According to r²SCAN+rVV10, C₁₆H₁₃BrN₄O₄S (P-1, no. 2) has an effective electron mass at 15° to the a direction of 6.8 m_e and a m_e* at 18° from the (010) plane normal of 32 m_e. According to r2SCAN, Sc3WFe8 (R3m) has a tungsten site moment of -0.88 μ_B. According to r²SCAN+rVV10, Hg5N4 (C2/m) has an energy above the hull (EAH) of 145 meV/atom, an E_coh of 2.42 eV/atom, a density of 7.07 g/cm³ and a formation energy E_f calculated with spin–orbit coupling (SOC) of 0.158 eV/atom. According to HSE06, Rb₂SnF₆ (P-3m1, no. 164) has a calculated minimum direct band gap of 7.94 eV, a calculated energy gap including spin-orbit interaction of 7.93 eV and a calculated smallest direct gap including spin–orbit coupling (SOC) of 7.94 eV. At the r2SCAN level, NbCuZn (P2₁/m, no. 11) shows a volume of 14.5 A^3/atom. According to r²SCAN+rVV10, NdPdScTe3 (P21/m) has a NN Pd–Te separation of 2.68 Å, a NN Sc–Te separation of 2.81 Å and a NN Nd–Te separation of 3.13 Å. At the HSE06 level, Sr₂PbSe₃ (Immm, no. 71) shows a calculated minimum direct band gap of 2.62 eV, a calculated energy gap including spin-orbit interaction of 2.10 eV and a calculated smallest direct gap including spin–orbit coupling (SOC) of 2.10 eV. According to r²SCAN with spin–orbit coupling, Cs₂HgCl₄ (Pnma, no. 62) has a r2SCAN band gap with spin-orbit coupling of 3.37 eV. At the r2SCAN level, recoil-free γ-ray resonance absorption by tin-119 in V₆SnSb (Pm-3, no. 200) shows a δ_IS (Sn, rel. to CaSnO₃ or SnO₂) of 1.41 mm/s and a Sn quadrupole splitting of 0.00 mm/s. According to r²SCAN+rVV10, Rb₂Na₂GeS₄ (C2/c, no. 15) has a hole eff. mass (2° from [101]) of 1.4 m_e, a hole eff. mass (9° from [10−1]) of 3.4 m_e and a hole effective mass along the b axis of 9.1 m_e. According to r2SCAN, MgHf₂ZrRh₄ (R-3m, no. 166) (remark: elastically unstable) has a density of 10.9 g/cm³. According to r²SCAN+rVV10, K₂MgPu₂Se₆ (C2/m, no. 12) has a m_h* (4° from a) of 1.4 m_e, a hole effective mass along the b axis of 4.1 m_e and a hole effective mass at 4° from the normal to the ab plane of 14 m_e.